PBEsol gives a neutral Ti-site vacancy (site 3 of 3) in Ti4Mo3Al9 (P4/mmm) (32-atom cell, μ_i = μ_i(pure element)) a formation energy E_f of 1.73 eV.
SevenNet-0 (machine-learned potential) predicts that a neutral La-site vacancy (6-fold site) in La8Ir3RhAu3 (R-3m) (30-atom cell, μ_i = μ_i(pure element)) has a formation energy E_f of 3.61 eV.
r2SCAN gives a neutral Au-site vacancy (site 2 of 3) in NiAu5Cu6 (Cmmm) (36-atom cell, μ_i = μ_i(pure element)) a formation energy E_f of 1.54 eV.
PET-OMAD-S (machine-learned potential) predicts that a neutral Ta-on-Ti antisite in TiAlTa2C4 (P2/m) (32-atom cell, from the pure elements) has a formation energy E_f of 0.47 eV.
r2SCAN predicts that a neutral Si-site vacancy (site 2 of 3) in Ca2Ni3ZnSi4 (P-4m2) (30-atom cell, μ_i = μ_i(pure element)) has a formation energy E_f of 2.08 eV.
PBEsol predicts that a neutral Hf-site vacancy (15-fold site) in Hf10PtSb5 (C2) (32-atom cell, μ_i = μ_i(pure element)) has a formation energy E_f of 2.07 eV.
r2SCAN+rVV10 gives a neutral Mo-site vacancy (site 3 of 3) in TiMo3S6Se2 (Pm) (24-atom cell, μ_i = μ_i(pure element)) (remark: doubtful: the cell, or its vacuum, may be too small for this result) a formation energy E_f of 6.12 eV.
PBEsol gives a neutral Na vacancy (site 2 of 2) in Na2TlInS4 (P2/m) (32-atom cell, from the pure elements) a formation energy E_f of 3.09 eV.
PBEsol predicts that neutral antisite Al on the Si sublattice in Ca4Al3Si (Pmm2) (32-atom cell, μ_i = μ_i(pure element)) has a formation energy E_f of 0.82 eV.
PET-OMat-S (machine-learned potential) predicts that neutral antisite Bi on the Mg sublattice in Na3Mg2BiO6 (C2/m) (36-atom cell, μ_i = μ_i(pure element)) has a formation energy E_f of 4.57 eV.
MACE-MPA-0 (machine-learned potential) predicts that a neutral Mo vacancy (site 1 of 2) in NbMo5Pt2 (P-4m2) (32-atom cell, from the pure elements) has a formation energy E_f of 1.84 eV.
LAK predicts that a neutral B-site vacancy (site 1 of 2) in InAlB2N4 (Pm) (32-atom cell, μ_i = μ_i(pure element)) (remark: doubtful: it includes the strain energy of another functional's geometry) has a formation energy E_f of 6.18 eV.